First-principles data

r²SCAN+U+rVV10 run on CuMg₄O₅ (C2/m) finished: V/N = 9.3 Å3/atom